We ran DFT (r2SCAN) on intermetallic La5Pt2Sn [I4/mcm, no. 140] and found that its E_form is -0.9 eV/atom.
We ran DFT (r2SCAN) on thallium titanium selenide (TlTi5Se8) [C2/m, no. 12] and found that its D(EF) is 0.35 per eV per atom.
When hafnium zirconium tantalum nitride (Hf2ZrTaN) [P4/mmm, no. 123] is calculated with DFT (r2SCAN), the elastic stiffness C11 is 274 GPa, the elastic stiffness C12 is 129 GPa, the elastic stiffness C13 is 116 GPa, the elastic stiffness C33 is 273 GPa, the elastic stiffness C44 is 116 GPa and the elastic stiffness C66 is 116 GPa.
When SrLaSbTe [R3m] is calculated with r2SCAN+rVV10, the electron effective mass mn* (density of states) is 0.90 m_0, the CB effective density of states at room temperature is 2.2e+19 cm⁻³, the splitting between the lowest and second-lowest conduction bands is 1.50 eV, the hole effective mass mp* is 0.61 m_0, the hole density-of-states effective mass is 0.92 m_0 and the valence-band effective DOS at room temperature is 2.2e+19 cm⁻³.
We ran DFT (r2SCAN) on intermetallic ScPd6Au [P4/mmm, no. 123] and found that its EFG tensor eigenvalue Vzz for Sc is -1.31 ×10²¹ V/m², its quadrupole asymmetry parameter for scandium is 0.00, its unsigned quadrupole coupling constant (QCC) of Sc is 6.99 MHz and its highest-frequency Sc NQR line is 1.50 MHz.
We ran DFT (r2SCAN) on intermetallic Sr8NiIn2 [C2/m, no. 12] and found that its E_form is -0.2 eV/atom.
When C3H8NNaO6S [P2_1/c, no. 14] is calculated with r2SCAN+rVV10, the unsigned quadrupole coupling constant (QCC) of N is 1.45 MHz, the highest-frequency N NQR line is 1.26 MHz, the EFG tensor eigenvalue Vzz for S is -1.74 ×10²¹ V/m², the quadrupole asymmetry parameter for sulfur is 0.26, the unsigned quadrupole coupling constant (QCC) of S is 2.93 MHz and the highest-frequency S NQR line is 1.48 MHz.
When C9H19Cl2N3O5Pt [P-1, no. 2] is calculated with r2SCAN+rVV10, the Bader volume averaged over N sites is 12.8 Å3, the Bader volume averaged over H sites is 5.3 Å3, the Bader volume averaged over Pt sites is 13.3 Å3, the Bader volume averaged over C sites is 7.7 Å3, the Bader volume averaged over O sites is 15.7 Å3 and the Bader volume averaged over Cl sites is 29.1 Å3.